- tetragonal Al4GaAg3La2 (P-4m2, no. 115), neutral Al(La) center, 30-atom supercell, elemental reference states: SCAN+rVV10 (remark: doubtful: it includes the strain energy of another functional's geometry) energy of formation 3.86 eV
- monoclinic Sn4Rh (C2/m, no. 12), neutral Rh(Sn) center, 30-atom supercell, Rh-rich conditions: LAK (remark: doubtful: it includes the strain energy of another functional's geometry) energy of formation -0.69 eV
- hexagonal Pb3NiY5 (P63/mcm, no. 193), neutral V(Pb) center, 36-atom supercell, elemental reference states: PET-OMat-S (machine-learned potential) energy of formation 2.44 eV
- Bi4Sb2SeTe8 (P3m1), neutral Sb interstitial, 45-atom cell, from the pure elements: DFT (r2SCAN) (remark: doubtful: it includes the strain energy of another functional's geometry) energy of formation 2.56 eV
- Ga3AlP3As (Pmm2), neutral Ga vacancy (site 3 of 3), 32-atom cell, from the pure elements: DFT (r2SCAN) energy of formation 4.33 eV
- tetragonal ZnCu4Ca2Ge3 (P-4m2, no. 115), neutral C(i) center, 30-atom supercell, elemental reference states: DFT-LDA (remark: doubtful: it includes the strain energy of another functional's geometry) energy of formation 3.12 eV
- monoclinic PtYSi2 (P21/m, no. 11), neutral Pt(Si) center (3-fold site), 32-atom supercell, elemental reference states: hybrid DFT (HSE06) (remark: doubtful: it includes the strain energy of another functional's geometry) energy of formation -1.07 eV
- monoclinic AlLi5S4 (P21/m, no. 11), neutral V(S) center (site 2 of 3), 40-atom supercell, elemental reference states: hybrid DFT (HSE06) (remark: doubtful: it includes the strain energy of another functional's geometry) energy of formation 4.02 eV